Calculated properties

DFT-HSE06 gives intermetallic WMo$_{2}$Pt (Amm2, No. 38) a density of states N(E) averaged over approximately E$_{F}$ ± 0.4 eV of 0.607 states/eV per atom. DFT-HSE06 gives a germanium substitutional on silicon (GeSi) (5-fold site) in magnesium silicide (Mg$_{5}$Si$_{3}$) (Fmmm, No. 69) (1 out of 12) a density of states N(E) averaged over approximately E$_{F}$ ± 0.4 eV of 0.245 states/eV per atom. DFT-HSE06 gives neutral antisite zinc on the platinum sublattice (ZnPt) (site 1 of 3) in intermetallic Pt$_{5}$Zn$_{3}$ (Cmmm, No. 65) (calculated in a cell of 32 atoms) a density of states N(E) averaged over approximately E$_{F}$ ± 0.4 eV of 0.326 states/eV per atom. DFT-PBEsol gives lithium strontium ruthenium oxide (LiSr$_{3}$Ru$_{2}$O$_{9}$) (P$\bar{3}$, No. 147) a density of states N(E) averaged over approximately E$_{F}$ ± 0.4 eV of 0.562 states/eV per atom. DFT-HSE06 predicts that 1T-ZrTe2 (P-3m1) has a density of states N(E) averaged over approximately E$_{F}$ ± 0.4 eV of 0.180 states/eV per atom. DFT (LDA) gives a cobalt substitutional on copper (CoCu) in intermetallic WPd$_{3}$Cu$_{2}$ (P4/mmm, No. 123) (1 out of 8) a density of states N(E) averaged over approximately E$_{F}$ ± 0.4 eV of 0.741 states/eV per atom, a spin polarization near E$_{F}$ of -19.74 %, a total spin moment m$_{s}$ of the cell of 2.59 Bohr magnetons and a largest single-site spin moment (m$_{max}$) of 1.909 Bohr magnetons. DFT-PBEsol gives an arsenic substitutional on sulfur (AsS) in Sc$_{2}$GeS (R$\bar{3}$m, No. 166) (1 out of 7) a density of states N(E) averaged over approximately E$_{F}$ ± 0.4 eV of 0.362 states/eV per atom. HISS gives a germanium substitutional on silicon (GeSi) in strontium copper silicide (SrCu$_{3}$Si$_{2}$) (P6$_{3}$/mmc, No. 194) (1 out of 12) a density of states N(E) averaged over approximately E$_{F}$ ± 0.4 eV of 0.326 states/eV per atom.